Calculated properties

Crystal & System & Functional & Remark & Result \\
\hline
interstitial H near the Si$_3$N$_4$/Si(001) interface & 0.4 Å from interface 1 in a-Si$_3$N$_4$, bonded to 1 N for q = +1 and to 1 Si for q = -1 & r2SCAN meta-GGA & one site in one model; a metastable level in HSE06; its rebonding leaves an atom further out short of a bond; the same calculation in HSE06 missed its lab check & transition level above valence band of Si (0/-1) 0.15 eV \\
an O vacancy with added 2 H near the interface of HfO2 on Si(001) & 6.5 Å into the amorphous HfO2 from interface 1, the upper (001) face of Si against HfO2 & r2SCAN meta-GGA & one site in one model; a metastable level in HSE06; the passivant doesn't stay bonded at the defect; an unsure charge correction; its depth differs with its charge; the same calculation in HSE06 missed its lab check & transition level above valence band of Si (+4/+3) 0.32 eV \\
interstitial O near the interface of HfO2/SiO2 on Si(001) & 0.6 Å into the Si from interface 1, the upper (001) face of Si against SiO2, bonded to 2 Si at charge 0, bonded to 2 Si at charge -2 & HISS & one site in one model; one charge is only metastable; its rebonding leaves an atom further out short of a bond; not converged with the cell's size; its depth differs with its charge; the same calculation in HSE06 missed its lab check & transition level above valence band of Si (-1/-2) 1.57 eV \\
Si vacancy with added 2 H near the interface of Si$_2$N$_2$O on Si(001) & z = 3.5 Å into Si, with z = 0 at interface 1 & r2SCAN meta-GGA & one site in one model; includes a wider rearrangement of the stack; an unsure charge correction; a broken-symmetry spin state; the same calculation in HSE06 missed its lab check & transition level above valence band of Si (+1/0) 0.61 eV \\
substitutional Cu on the Si site with added H near the SiO$_2$/Si(001) interface & z = 3.6 Å into Si, with z = 0 at interface 1 & r2SCAN meta-GGA & one site in one model; not checked against measurements & transition level above valence band of Si (0/-1) 0.47 eV \\